First-principles data

Calculations on Ti5Al [Cmmm] (-1.6% biaxial strain in the (001) plane) with PET-MAD-S 1.6 (machine-learned potential) yield an energy relative to the unstrained cell of 3.482 meV/atom and a mean in-plane stress, positive in tension of -1.982 GPa.

Calculations on LiRa2ReO6 [Fm-3m] with DFT (r2SCAN) yield a volume of 14 Å³/atom.

Calculations on CoGe2F6 [P-1] with hybrid DFT (HSE06) yield a largest spin moment on one atom of 2.790 μB.

Calculations on C8H9NSe [P-1] (-0.75% biaxial strain in the (001) plane) with HSEsol yield a computed smallest direct gap of 2.896 eV.

With DFT (PBEsol), we obtain for Fe4CoNi3 [P4/mmm] a lattice constant a of 2.473 Å, a lattice constant c of 14.09 Å, a density of 8.835 g/cm³ and a mean distance to the nearest neighbour of 2.473 Å.

Calculations on SrBiO3 [P21/c] (+1.5% biaxial strain in the (010) plane) with DFT (PBEsol) yield a median energy of the optical transitions of 2.791 eV, an energy relative to the unstrained cell of 3.633 meV/atom and a mean in-plane stress, positive in tension of 2.678 GPa.

Calculations on NaO [Cmce] with WC yield a mean electron mass of 0.95 m_e.

Calculations on ordered Cd0.75Hg0.25Se [Pm] (-3.6% biaxial strain in the (100) plane) with DFT (LDA) yield a computed band gap of 0.0 eV.